Computed values

C3H9ClSi (P21/m) was studied in DFT-LDA, where its electron band mass equals 0.55 m0.
tetragonal MnFe$_2$Pt$_2$Ni$_5$ (P4mm, #99) (uniaxial strain ε = -3.6% along [001]) was studied in GGA-PBEsol, where its average Poisson strain equals 1.646 %.